crystal; case; method; remark; transition level above valence band of amorphous In2O3 (+2/0) [eV]
V_O with 2 Al replacing 2 adjacent Hf near the a-HfO₂/a-In₂O₃ interface; 2.0 Å from interface 1 on the amorphous HfO₂ side; DFT-r2SCAN; "one site in one model; the defect moves or rebonds away from this site; a nearby site is lower; a lower state of another sort isn't counted; includes a wider rearrangement of the stack; involves a charge at which the stack's own anions bond to each other; the same calculation in HSE06 missed its lab check"; 0.73